First-principles data

[GFN1-xTB (tight binding)] Ga2In2As3Sb (P3m1, No. 156), +1% biaxial strain in the (0001) plane: E_strained − E_unstrained = 1.499 meV/atom, average in-plane stress (σxx + σyy)/2 (tensile > 0) = 0.898 GPa
[r²SCAN] CdZn3Se2Te2 (R3m), +1.5% uniaxial strain along [11-20]: E_strained − E_unstrained = 1.121 meV/atom, uniaxial stress (tension positive) = 0.873 GPa
[BLYP] antifluorite dimagnesium carbide, -1.5% biaxial strain in the (001) plane: E_strained − E_unstrained = 5.332 meV/atom, average in-plane stress (σxx + σyy)/2 (tensile > 0) = -4.294 GPa
[r²SCAN] half-Heusler yttrium platinum antimonide, -2.25% uniaxial strain along [111]: E_strained − E_unstrained = 5.414 meV/atom, uniaxial stress (tension positive) = -3.275 GPa
[PET-OMat-S (machine-learned potential)] NiPdGe (P4/nmm, No. 129), +1% uniaxial strain along [110]: E_strained − E_unstrained = 0.757 meV/atom, uniaxial stress (tension positive) = 1.729 GPa
[PBEsol] AuK3CsCl3 (Pm-3m, No. 221), -3% biaxial strain in the (111) plane: E_strained − E_unstrained = 4.022 meV/atom, average in-plane stress (σxx + σyy)/2 (tensile > 0) = -0.621 GPa
[Tersoff (force field)] wurtzite GaN (P63mc), +2% biaxial strain in the (11-20) plane: E_strained − E_unstrained = 10.25 meV/atom, average in-plane stress (σxx + σyy)/2 (tensile > 0) = 7.097 GPa
[r²SCAN] BiSrBS4 (C2/m, No. 12), +1.2% biaxial strain in the (100) plane: E_strained − E_unstrained = 1.482 meV/atom, average in-plane stress (σxx + σyy)/2 (tensile > 0) = 0.809 GPa